Computed values

According to WC, full-Heusler GeRu2Ti (remark: doubtful) has an average DOS within approximately ±0.2 eV of the Fermi level of 0.050 states/eV per atom.

At the WC level, the (100) facet of tetragonal CoP2SrV (I-4m2) (film thickness 3.8 Å) shows an average DOS within approximately ±0.2 eV of the Fermi level of 1.060 states/eV per atom, a spin polarisation of the electronic states near the Fermi level of -2.24 % and a largest on-site spin moment of 1.735 μ_B.

According to r2SCAN, the (110) surface of RhPtNiGa (F-43m) (8.4 Å film) has an average DOS within approximately ±0.2 eV of the Fermi level of 0.747 states/eV per atom, a spin polarisation of the electronic states near the Fermi level of -47.60 % and a largest on-site spin moment of 1.038 μ_B.

At the HSE06 level, Ba4CaAg (P4/mmm) shows an average DOS within approximately ±0.2 eV of the Fermi level of 1.032 states/eV per atom.

At the BEEF-vdW level, the (010) surface of Mg3RhGa2 (Immm) (8.8 Å film) shows an average DOS within approximately ±0.2 eV of the Fermi level of 0.445 states/eV per atom.

At the N12 level, the (100) facet of tetragonal FeIrSi2Y (I-4m2) (film thickness 4.0 Å) shows an average DOS within approximately ±0.2 eV of the Fermi level of 0.931 states/eV per atom, a spin polarisation of the electronic states near the Fermi level of -19.39 % and a largest on-site spin moment of 2.249 μ_B.

At the PBEsol level, the (11-20) facet of trigonal CMn6N2 (P-31m) (film thickness 9.4 Å) shows an average DOS within approximately ±0.2 eV of the Fermi level of 0.918 states/eV per atom, a spin polarisation of the electronic states near the Fermi level of 3.54 % and a largest on-site spin moment of 2.717 μ_B.

At the r2SCAN+SOC level, tetragonal BiInMgSn (P4mm) shows an average DOS within approximately ±0.2 eV of the Fermi level of 0.409 states/eV per atom.

According to r2SCAN, the (110) facet of monoclinic trivanadium tetrasulfide (C2/m) (film thickness 6.1 Å) (remark: not the ground state; doubtful) has an average DOS within approximately ±0.2 eV of the Fermi level of 0.337 states/eV per atom, a spin polarisation of the electronic states near the Fermi level of 86.57 % and a largest on-site spin moment of 1.960 μ_B.

At the r2SCAN level, MgLaZnIn2 (I-4m2) shows an average DOS within approximately ±0.2 eV of the Fermi level of 0.273 states/eV per atom.

At the r2SCAN level, the (110) facet of tetragonal Ag2Ta3 (I4/mmm) (film thickness 9.5 Å) shows an average DOS within approximately ±0.2 eV of the Fermi level of 0.592 states/eV per atom.

According to vdW-DF-cx, the (11-20) facet of trigonal AuCoIn (P3m1) (film thickness 6.7 Å) has an average DOS within approximately ±0.2 eV of the Fermi level of 1.021 states/eV per atom, a spin polarisation of the electronic states near the Fermi level of -58.37 % and a largest on-site spin moment of 1.672 μ_B.

According to BEEF-vdW, the (100) surface of U2Ni2In (P4/mbm) (11.2 Å film) has an average DOS within approximately ±0.2 eV of the Fermi level of 2.246 states/eV per atom, a spin polarisation of the electronic states near the Fermi level of 60.89 % and a largest on-site spin moment of 2.701 μ_B.

According to LDA, the (100) facet of orthorhombic Al6CoGa2 (Immm) (film thickness 8.2 Å) (remark: doubtful) has an average DOS within approximately ±0.2 eV of the Fermi level of 0.397 states/eV per atom.

At the r2SCAN level, the (10-10) facet of hexagonal CoNbRu (P63/mmc) (film thickness 14.5 Å) (remark: doubtful) shows an average DOS within approximately ±0.2 eV of the Fermi level of 0.527 states/eV per atom, a spin polarisation of the electronic states near the Fermi level of -18.33 % and a largest on-site spin moment of 1.492 μ_B.

According to PBEsol, the (11-20) surface of SrPt2Si (P6222) (7.2 Å film) has an average DOS within approximately ±0.2 eV of the Fermi level of 0.514 states/eV per atom.

According to BEEF-vdW, hexagonal GeHfNi (P63mc) has an average DOS within approximately ±0.2 eV of the Fermi level of 0.246 states/eV per atom.

According to r2SCAN, the (100) surface of Sr3Mg2Zn7 (C2/m) (9.3 Å film) has an average DOS within approximately ±0.2 eV of the Fermi level of 0.545 states/eV per atom.

At the HISS level, the (100) facet of orthorhombic GeRh2 (Pnma) (film thickness 8.1 Å) shows an average DOS within approximately ±0.2 eV of the Fermi level of 0.417 states/eV per atom.

At the PBEsol+SOC level, the (11-20) facet of trigonal CoFe5 (P-3m1) (film thickness 4.0 Å) shows an average DOS within approximately ±0.2 eV of the Fermi level of 1.003 states/eV per atom, a largest on-site spin moment of 2.628 μ_B and a maximum on-site orbital magnetic moment (absolute value) of 0.072 μ_B.

At the r2SCAN level, the (11-20) facet of trigonal Ag5PdSn2 (P3m1) (film thickness 7.7 Å) (remark: doubtful) shows an average DOS within approximately ±0.2 eV of the Fermi level of 0.349 states/eV per atom.

At the r2SCAN+rVV10 level, the (11-20) facet of rhombohedral Fe2LaSi (R-3m) (film thickness 8.1 Å) shows an average DOS within approximately ±0.2 eV of the Fermi level of 0.775 states/eV per atom, a spin polarisation of the electronic states near the Fermi level of -28.62 % and a largest on-site spin moment of 2.678 μ_B.

According to HISS, CrNi2 (I4/mmm) has an average DOS within approximately ±0.2 eV of the Fermi level of 0.616 states/eV per atom and an average v_F of 4.810 10⁵ m/s.

At the PBEsol level, the (11-20) facet of hexagonal IrRu3 (P-6m2) (film thickness 8.1 Å) shows an average DOS within approximately ±0.2 eV of the Fermi level of 1.438 states/eV per atom.

According to r2SCAN, the (110) facet of monoclinic Al2Sc3Zn4 (C2/m) (film thickness 7.7 Å) has an average DOS within approximately ±0.2 eV of the Fermi level of 0.750 states/eV per atom.

According to HSE03+SOC, monoclinic CuPt4Sn (C2/m) has an average DOS within approximately ±0.2 eV of the Fermi level of 0.381 states/eV per atom.

At the LDA level, the (11-20) surface of NiAgAl3 (R3m) (8.5 Å film) shows an average DOS within approximately ±0.2 eV of the Fermi level of 0.501 states/eV per atom.

At the r2SCAN level, the (110) facet of tetragonal CHfNTi (P4/mmm) (film thickness 6.6 Å) shows an average DOS within approximately ±0.2 eV of the Fermi level of 0.288 states/eV per atom.

According to r2SCAN, the (100) facet of tetragonal Pt4Ru5 (I4/mmm) (film thickness 8.1 Å) has an average DOS within approximately ±0.2 eV of the Fermi level of 1.129 states/eV per atom.

At the HLE17 level, the (100) facet of tetragonal NiRhSb2Sr (P4/nmm) (film thickness 8.9 Å) shows an average DOS within approximately ±0.2 eV of the Fermi level of 0.568 states/eV per atom.

According to HISS, the (11-20) surface of YSc2Pd4Zn (R-3m) (11.4 Å film) has an average DOS within approximately ±0.2 eV of the Fermi level of 0.565 states/eV per atom.

According to r2SCAN, a thin film exposing the (001) face of Co3Ni2Pt (approximately 10 Å thick, with Fe on the outermost Co sites) has an average DOS within approximately ±0.2 eV of the Fermi level of 0.850 states/eV per atom and a largest on-site spin moment of 3.208 μ_B.